Calculated properties

Task: estimate the r2SCAN+U result for CeMnInCl6 [P42nm] (remark: not an altermagnet).
Answer: spin polarisation of a current along its best direction 0.00 %, largest altermagnetic splitting 0.00 eV and mean altermagnetic splitting 0.000 eV